Simulation summary

Formula & Space group & Case & Functional & Remark & Result & measured \\
\hline
Na3NiF6 & P21/c & - & r2SCAN & - & incompressibility 54 GPa & - \\
Rb3YNb2O8 & P-3m1, no. 164 & - & G0W0 with the Bethe-Salpeter equation (from r2SCAN) & - & calculated optical band gap (G0W0-BSE) 5.21 eV; G0W0-BSE energy of the first direct exciton 5.29 eV; calculated exciton binding energy included in the optical gap 1.68 eV & - \\
Sc2Fe3Si & P63/mmc, no. 194 & - & PBEsol & - & calculated Eg 0.00 eV & - \\
layered LiVO2 & - & - & r2SCAN+U & - & incompressibility 129 GPa & - \\
Ca4HfSi4O14·5H2O & P1 & - & HSE06 & - & calculated Eg 5.72 eV & - \\
YNbCo & P4/nmm, no. 129 & - & r2SCAN & the magnetic order is undecided & largest local moment 1.59 μ_B; μ_0M_s 0.10 T; absolute DOS spin polarization at EF 1 %; ferromagnetic stabilization energy relative to the lowest competing magnetic order 0.0 meV per magnetic atom & - \\
KBe4P3 & P4/mmm, no. 123 & (001) surface & r2SCAN & may be polar & surface formation energy 1.19 J/m2 & - \\
Na3MgTaO5 & P-1, no. 2 & - & r2SCAN+rVV10 & - & formation enthalpy -2.63 eV per atom & - \\
Sc2O3 & R-3c, no. 167 & no spin & r2SCAN+rVV10 & - & calculated Eg^dir 4.87 eV & Sc2O3 (Ia-3): band gap 6.0 eV (approximate) \\
Pt2MoO7 & C2, no. 5 & - & HSE06 & - & calculated Eg 1.22 eV & - \\
Mn2NiPtSi2 & Pmc21, no. 26 & - & r2SCAN & - & V/N 13.2 Å³/atom & - \\
FeSn2Sb & I41/acd & double counting: fixed, bands: r2scan, kelvin: 600 & r2SCAN+DMFT at 600 K with a fixed double counting, paramagnetic & - & paramagnetic DMFT band gap 0.0 eV; maximum persistent local moment μ_loc (one Cartesian component, paramagnetic DMFT) 1.10 μ_B; maximum DMFT instantaneous local moment √⟨m_z²⟩ 2.02 μ_B & - \\
Cd3Fe5Ga4S16 & P1, no. 1 & - & r2SCAN & - & V/N 22.2 Å³/atom & - \\
bcc Cr & - & no spin & r2SCAN+rVV10 & - & ρ 7.68 g/cm3; atomisation energy per atom 3.51 eV per atom; DOS(EF) 0.58 per eV per atom & Cr (Im-3m): density 7.1 g/cm³ (given as specific gravity), cohesive energy 397 kJ/mol (atomization energy) \\
ZnAuF3 & Pca21, no. 29 & - & r2SCAN+rVV10 & - & ρ 8.14 g/cm3; energy relative to the most stable decomposition products 63 meV/atom; atomisation energy per atom 3.46 eV per atom & - \\
Fe2TiSb & Fm-3m, no. 225 & - & r2SCAN & - & incompressibility 151 GPa & - \\
BeSeO4 & I-4 & - & r2SCAN & - & V/N 12.9 Å³/atom & - \\
YCo2Cu3 & Pmma, no. 51 & - & r2SCAN & - & incompressibility 122 GPa & - \\
NaTlBr4 & P212121, no. 19 & - & r2SCAN+rVV10 & - & magnetic moment per atom 0.00 μB per atom & - \\
Mg2CoO4 & P4122 & (001) surface & r2SCAN & - & surface formation energy 1.24 J/m2 & - \\
Th14SbAs6O7N7 & P3, no. 143 & - & r2SCAN+rVV10 & - & magnetic moment per atom 0.00 μB per atom & - \\
VO & R-3m & (201) surface & r2SCAN & - & surface formation energy 1.65 J/m2 & - \\
Y2Zr2O7 & P-1, no. 2 & - & r2SCAN & - & calculated Eg 4.49 eV & - \\
V2OCl4 & C2/m, no. 12 & - & r2SCAN+U+rVV10 & the magnetic order is undecided & magnetic moment per atom 0.57 μB per atom & - \\
Be2Al6O11 & P-1, no. 2 & - & r2SCAN & - & formation enthalpy -3.17 eV per atom & - \\
CaMgMnP2 & P3m1, no. 156 & - & HSE06 & - & calculated Eg 1.72 eV & - \\
Si2B11P & Cm, no. 8 & (10-1) surface & r2SCAN & may be polar & surface formation energy 2.82 J/m2 & - \\
ZrO(C2O4) & R-3m, no. 166 & - & r2SCAN+rVV10 & - & formation enthalpy -2.04 eV per atom & - \\
YIrB & P213, no. 198 & - & the learned potential PET-MAD, at its own relaxed structure and not DFT's & - & volume after relaxation with a machine learning potential 16.34 Å³/atom; MLIP formation energy (MLIP-relaxed structures) -0.820 eV per atom; machine-learned force field energy above the hull of competing phases at MLFF-optimised geometries 3 meV/atom & - \\
GaCrGeS5 & P1 & - & r2SCAN+rVV10 & - & V/N 20.8 Å³/atom & - \\
ZnNiO2 & R-3m, no. 166 & - & r2SCAN+U & - & magnetic moment per atom 0.00 μB per atom & - \\
Be4NiO5 & Cmc21, no. 36 & - & r2SCAN+U & - & incompressibility 218 GPa & - \\